Rb2MgCdCl6 in R-3m was studied in r2SCAN+rVV10, where its V$_{zz}$ at the Cd nucleus equals -1.03 ×10²¹ V/m² and its asymmetry parameter of the electric field gradient at Cd equals 0.00.